Computed values

As6Ga5In [P31m, no. 157], uniaxial [11-20] strain of -1.5% | DFT-HSE06 | lowest optical phonon at the zone centre (negative if imaginary): 56.75 cm⁻¹
BeMg3S3Te [R3m, no. 160] | GAM | elastic Debye temperature: 354.4 K
AlGaTe5 [I-4, no. 82] | rSCAN | calculated smallest direct gap: 1.720 eV
Au3Pt [Pmm2, no. 25] | DFT-HSE06 | calculated band gap: 0.00 eV
zinc aluminate spinel, (110)-plane biaxial strain: -3%, cell clamped out of plane | MS-PBEl | energy relative to the unstrained cell: 28.16 meV/atom | mean in-plane stress, positive in tension: -15.71 GPa
La2ZrInO [P4/mmm] | HSEsol+SOC | calculated band gap: 0.00 eV
Cu3LiS4Ti [P-43m, no. 215] | PET-MAD-S 1.6 (machine-learned potential) | formation energy: -0.99 eV per atom
AlCl5Cs2 [P4/mmm, no. 123] | PBEsol+D3(BJ) (remark: without LO-TO splitting) | highest zone-center phonon frequency: 396 cm⁻¹
Al2Co4GaSn [Pmmm, no. 47] | DFT-r2SCAN | formation energy: -0.23 eV per atom
wurtzite-derived Mg2N3P | DFT-PBEsol | shear modulus (Hill average): 87.39 GPa | Young's modulus (Hill average): 221.1 GPa | Poisson's ratio (Hill average): 0.265 | longitudinal speed of sound in a polycrystal: 9.369 km/s | transverse speed of sound in a polycrystal: 5.297 km/s | elastic Debye temperature: 793.4 K
WRu2Cu [Fm-3m] | HISS | density of states within about 0.2 eV of the Fermi level: 0.560 states/eV per atom | mean Fermi velocity: 4.772 10⁵ m/s
Mg4SeTe3 [I-42m], -0.8% biaxial strain in the (001) plane | DFT-PBEsol | static dielectric constant: 7.8